Computed values

Crystal & Case & Theory & Remark & ¹⁷O NMR quadrupolar coupling parameter C_Q [MHz] \\
\hline
amorphous InGaZnO4 & O atom (bonded to 2 In and 1 Ga; 3.06 Å from the defect) at an O vacancy holding two H (charge +2; as one H on metal and a hydroxyl; the missing O was bonded to 2 In, 1 Ga and 1 Zn; nearest metals In at 2.0 Å, Zn at 2.1 Å, Ga at 2.3 Å, In at 2.8 Å and Zn at 3.2 Å) & HSE06 on r2SCAN geometries & such values missed their lab check; a learned potential made the glass & 4.21 \\